Simulation summary

CdNiPbPt [F-43m] by r2SCAN meta-GGA -> cell volume per atom 17.6 Å³/atom